Computed values

Ti5NbO12 (C2/m), (010) surface, ending in 3 O over Ti5NbO6 by r2SCAN meta-GGA => surface energy σ 0.60 J/m2
(101) As1 F1 Mn1 Sr1 surface (P4/nmm), Sr-terminated, with MnF beneath by r2SCAN meta-GGA => surface energy σ 0.87 J/m2
(001) C1 O3 Ti3 surface (P2$_1$/m), TiO$_2$-terminated, with Ti$_2$C beneath by r2SCAN meta-GGA => surface energy σ 0.84 J/m2
Sc6S5 (C2/m), (10-1) surface, ending in Sc6S5 over Sc6S5 by r2SCAN meta-GGA => surface energy σ 0.70 J/m2